| formula | space group | system | theory | remark | result |
|---|---|---|---|---|---|
| CsW<sub>3</sub>S<sub>7</sub> | C2, no. 5 | neutral W monovacancy | r2SCAN+rVV10 | - | total magnetic moment difference (cell with one vacancy minus perfect cell) 0.00 μ_B |
| LiAg3O4 | P2/m | (001) surface, slab: large | learned potential, on a structure that it relaxed and DFT didn't | - | O adsorption energy from a machine-learned potential (geometry optimized with that potential, not DFT) 3.71 eV; Cl adsorption energy from a machine-learned potential (geometry optimized with that potential, not DFT) 0.23 eV; oxygen adsorption energy minus chlorine adsorption energy from a machine-learning force field (MLFF), on an MLFF-optimised structure not optimised by DFT 3.48 eV |
| Pt2Ge5 | C2/c | - | r2SCAN | - | heat of formation -0.18 eV per atom |
| AgBi<sub>2</sub>CuCl<sub>8</sub> | P2/c, no. 13 | - | HSE06 | - | calculated band gap 2.59 eV |
| Au3Ti8N6 | R3m | - | r2SCAN | - | ρ 8.78 g/cc; E<sub>hull</sub> (compound itself excluded from the hull) 29 meV atom⁻¹; cohesive energy per atom 5.99 eV per atom; density of states at the Fermi level 0.44 per eV per atom |
| AgBe2Au3O8 | No. 11 | - | r2SCAN+rVV10 | - | V/N 12.0 Å³/atom |
| Mg<sub>2</sub>ZnBeTe<sub>4</sub> | Cm, no. 8 | - | r2SCAN+rVV10 | - | net magnetic moment μ 0.00 μB/atom |
| AgHg<sub>2</sub>InTe<sub>4</sub> | I-42m, no. 121 | - | HSE06+D3 | - | heat of formation -0.25 eV per atom |
| YMoN3 | C2/c | (110) surface | r2SCAN | perhaps lowered by a distortion | surface energy 1.32 J/m² |
| NiPt<sub>4</sub>Sb<sub>4</sub> | P6<sub>3</sub>/mmc, no. 194 | - | r2SCAN | - | heat of formation -0.29 eV per atom |
| Ti<sub>2</sub>Tc<sub>2</sub>O<sub>11</sub> | R-3m, no. 166 | (0001) facet | r2SCAN+rVV10 | - | VBM depth below vacuum (semi-local functional) 8.00 eV; electron affinity E<sub>ea</sub> calculated with a semilocal XC functional 5.68 eV |
| CsFe<sub>14</sub>Co<sub>12</sub>Ga<sub>4</sub> | P4/mmm, no. 123 | - | r2SCAN | - | V/N 13.9 Å³/atom |
| Heusler ScNi<sub>2</sub>Al | - | (331) facet, without spin polarization | r2SCAN | - | surface energy 1.81 J/m² |
| NdPmF<sub>6</sub> | P321, no. 150 | - | r2SCAN | 4f levels left out | calculated band gap 8.53 eV |
| Ti<sub>2</sub>Ta<sub>3</sub>W<sub>2</sub>N<sub>8</sub> | P6<sub>3</sub>/mmc, no. 194 | - | r2SCAN | the magnetic order is undecided | net magnetic moment μ 0.00 μB/atom |
| ZnInSbTe | Pmn2<sub>1</sub>, no. 31 | - | r2SCAN+rVV10 | - | modulus of rigidity (G) 22 GPa; Young's modulus E 58 GPa |